First-principles data

DD-r²SCANH with spin-orbit coupling gives orthorhombic ThSeS (Pnma, #62) a lowest direct band-to-band transition energy minus band gap in DD-r2SCANH of 0.00 eV.